DFT results

1. amine-functionalized monoclinic HfO<sub>2</sub>(001) bearing 3.8 bridging NH<sub>2</sub> and 3.8 bridging OH groups per square nanometer, O atom (bonded to N of the surface) of reacted O3 (split into HO2 (with H from the slab, on Hf) and H2NO (with NH2 from the slab, with no bond to the surface)), θ = 0.95 nm⁻²: r2SCAN on r2SCAN+rVV10 geometries (remark: the surface is metastable, as it has a lower form; other products may be lower; less sure, as electrons probably drifted into a level that the hole pulls down) Bader charge of O (with the core hole, counting its charge) -0.33 e, adsorbate's gain of Bader electrons with the core hole (which overstates the charge transfer) 0.52